crystal, case, method, remark, result
amorphous 1:4:1 indium-gallium-zinc oxide, "In atom (with a share of the trapped electrons; neighbours O at 2.16, 2.17, 2.24 and 2.31 Å; nearest metal Ga at 2.94 Å; 1.8 Å from the defect) at an O vacancy holding one H (charge -1; as H on metal; the missing O was bonded to 1 In and 2 Ga; nearest metals In at 1.8 Å, Ga at 1.8 Å, Ga at 2.4 Å, Ga at 3.2 Å and Ga at 3.3 Å)", LAK on r2SCAN geometries, "such values missed their lab check, which had only other elements; a learned potential made the glass; metals trap two of the electrons, and in HSE06 such forms are almost never as stable as charge +1; the sign means little, as η is near 1", ¹¹⁵In quadrupolar coupling constant C_Q -102 MHz; electric-field-gradient (EFG) asymmetry η 0.91
gaseous MoCl4(NCMe)⁻, "quartet, anion of: (acetonitrile)tetrachloromolybdenum", ωB97M-V//ωB97X-D3(BJ), -, E_elec(S = 1/2) − E_elec(S = 3/2) 0.41 eV
tetragonal (P42/nmc) Hf₀.₂₅Zr₀.₇₅O₂:Sc with Sc at a cation-site fraction of 12.5% and compensating V_O at an O-site fraction of 3.12%, "relaxed lattice parameters and positions (zero stress), one Zr₂₁Hf₇Sc₄O₆₂ SQS, no configurational averaging", r2SCAN+rVV10, not checked against measurements, tr(ε_∞)/3 4.96
"CoCp(CO)2 adsorbed on a free monolayer of MoS2, with one top S in 16 missing", "not dissociated, surface concentration 0.72E14 cm-2", r2SCAN+rVV10, "not checked against measurements; at best metastable, as a reacted form is lower in r2SCAN+rVV10", ΔE_ads (negative means binding) -0.60 eV